Calculations on YAH (yttrium orthoaluminate) with r²SCAN yield a cohesive energy of 6.76 eV per atom.
Calculations on NbMn2 (space group P63/mmc) with r2SCAN+rVV10 yield a cohesive energy of 4.63 eV per atom.
With r²SCAN, we obtain for huntite-type yttrium aluminum borate a cohesive energy of 6.77 eV per atom.
Calculations on Cu2Sb (space group P4/nmm) with r²SCAN yield a cohesive energy of 3.41 eV per atom.
Calculations on Ag2MoI4O14 (space group C2/c) with r²SCAN yield a cohesive energy of 3.31 eV per atom.
With r²SCAN, we obtain for mullite-type Bi2Ga4O9 a cohesive energy of 4.57 eV per atom.
Calculations on Sr2Si5N8 (space group Pmn2_1, orthorhombic) with r²SCAN yield a cohesive energy of 5.74 eV per atom.
With r2SCAN+rVV10, we obtain for Bi2O2Se (bismuth oxyselenide) (space group I4/mmm, tetragonal) a cohesive energy of 3.81 eV per atom.
With r2SCAN+rVV10, we obtain for Cs2AgF4 (space group Cmce, orthorhombic) a cohesive energy of 3.55 eV per atom.
With RPA, we obtain for OsO4 (space group C2/c) (on the r2SCAN+rVV10 structure) a cohesive energy of 4.58 eV per atom.
With RPA, we obtain for Fe2MnGa (space group Fm-3m, cubic) (r2SCAN-optimized structure) a cohesive energy of 3.51 eV per atom.
With r²SCAN, we obtain for half-Heusler TiCoSn a cohesive energy of 4.51 eV per atom.
Calculations on rocksalt palladium hydride with r²SCAN yield a cohesive energy of 3.28 eV per atom. When PdH (Fm-3m) is measured, the cohesive energy is 3.29 eV per atom.
Calculations on MgCu2 (space group Fd-3m, cubic) (r2SCAN-optimized structure) with RPA yield a cohesive energy of 2.75 eV per atom.
With r²SCAN, we obtain for orthorhombic aluminum tungstate a cohesive energy of 6.41 eV per atom.
Calculations on CsAg5Te3 (space group P4_2/mnm, tetragonal) with r2SCAN+rVV10 yield a cohesive energy of 3.03 eV per atom.
With r²SCAN, we obtain for KSbSe2 (space group P-1, triclinic) a cohesive energy of 2.93 eV per atom.
With r²SCAN, we obtain for CuSiO3·H2O dioptase a cohesive energy of 4.75 eV per atom.
Calculations on ZnWO4 (space group P2/c) (on the r2SCAN structure) with diffusion Monte Carlo yield a cohesive energy of 5.49 eV per atom.
Calculations on K4Nb2S11 (space group Pca2_1, orthorhombic) with r2SCAN+rVV10 yield a cohesive energy of 4.09 eV per atom.
With r2SCAN+rVV10, we obtain for orthorhombic arsenic(V) oxide a cohesive energy of 4.17 eV per atom. Experiment gives As2O5 (P212121) a cohesive energy of 4.0329 eV per atom (0 K).
With r2SCAN+rVV10, we obtain for Fe2MnSi (space group Fm-3m) a cohesive energy of 4.74 eV per atom.
Calculations on Ga4SnS7 (space group Pc, monoclinic) with r2SCAN+rVV10 yield a cohesive energy of 3.87 eV per atom.
With r2SCAN+rVV10, we obtain for Ag2Mo2O7 (silver dimolybdate) (space group P-1, triclinic) a cohesive energy of 5.10 eV per atom.